Computed values

- an intermediate of the gas-phase ligand exchange TaI5 + BCl3 → TaClI4 + BCl2I, singlet, with both the old and the new bonds: ωB97X-D3(BJ) B-I internuclear distance for the bond formed in going from reactants to products 2.33 angstrom, B-I Mayer bond order (bond formed by the reaction) 0.75
- pre-reactive complex for gas-phase ligand exchange between TaHI₄ and BH₃ to form TaH₂I₃ and BH₂I, spin-zero state: ωB97X-D3(BJ) B-I internuclear distance for the bond formed in going from reactants to products 3.53 angstrom, B-I Mayer bond order (bond formed by the reaction) 0.00